Hg₃PbSeTe₃ (Pmm2, orthorhombic), at the lattice parameters of PbCd₃SeTe₃ | HLE17 | calculated VBM–CBM gap: 0.86 eV
Co₆Rh (C2/m, monoclinic), (001) in-plane biaxial strain of +1.5% | r2SCAN meta-GGA | lattice parameter a: 11.05 Å | unit-cell parameter b: 2.595 Å | c lattice constant: 6.141 Å | ρ: 9.284 g/cm³ | average nearest-neighbor distance ⟨d_NN⟩: 2.467 Å | shortest Co–neighbor distance in the first coordination shell: 2.448 Å
CH₂P₄ (P1, triclinic) | HSE12s | calculated VBM–CBM gap: 2.13 eV
Te₃W (Cmcm, orthorhombic) | r2SCAN+rVV10 | D(E) averaged from about 0.2 eV below to about 0.2 eV above E_F: 0.365 states/eV per atom | isotropic shear modulus μ (Hill approximation): 32.48 GPa | E_Hill: 79.24 GPa | Poisson's ratio (Voigt–Reuss–Hill average): 0.220
BaPdS₂ (Cmcm, orthorhombic), (001) in-plane biaxial strain of -3% | DFT (PBEsol) | cell volume per atom: 23.7 Å^3/atom
MgCoZn4O6 (P3) | PBEsol+SOC | D(E) averaged from about 0.4 eV below to about 0.4 eV above E_F: 0.228 states/eV per atom | largest atomic spin magnetic moment: 2.488 μB | maximum on-site orbital magnetic moment (absolute value): 0.166 μB
AuPbPdZr (F4̄3m, cubic) | r2SCAN meta-GGA | ρ: 12.62 g/cm³ | average nearest-neighbor distance ⟨d_NN⟩: 2.952 Å | lattice parameter a: 6.817 Å | average Pb-site bond length (8 nearest neighbors): 2.952 Å
CaSc2FeS6 (R-3) | sX-LDA | calculated VBM–CBM gap: 0.00 eV
Fe₆Mn (C2/m, monoclinic) | MACE-MPA-0 (machine-learned potential) (remark: not the ground state; without LO-TO splitting) | highest optical phonon frequency at Γ: 180 cm-1
Fe4CoNi2 (Fmm2), +3% biaxial strain in the (001) plane, other dimensions held | HSE06 hybrid DFT | total magnetic moment per atom: 2.17 μB per atom
C₂Nb₂SiTa₂ (R3m, rhombohedral), R3m-ordered, unlike-pair fraction 21% | DFT (PBEsol) | D(E) averaged from about 0.4 eV below to about 0.4 eV above E_F: 0.587 states/eV per atom | total energy with respect to the R3m configuration with 43% unlike-atom pairs: -18.45 meV atom⁻¹
Cd₆HgS₇ (R3m, rhombohedral) | Stillinger-Weber (force field) | bulk modulus K: 62 GPa
C₁₈H₈N₄S₂ (C2/m, monoclinic), 1 GPa | HSE06+D3(BJ) | calculated E_g^dir: 1.681 eV
TaRuAgAl (F-43m) | r2SCAN meta-GGA | lattice parameter a: 6.311 Å | ρ: 11.01 g/cm³ | average nearest-neighbor distance ⟨d_NN⟩: 2.733 Å
silicon (Si) (C2/m, monoclinic), under biaxial strain of +3.6% in the (010) plane, other dimensions fixed | rSCAN | electron effective mass m*: 0.27 m0; vs experimental value: unstrained Si (phase not stated): electron mass 0.19 m_e (smallest effective mass)
Be2Si (Fm-3m) | DFT (PBEsol) | formation energy from the elements: 0.22 eV per atom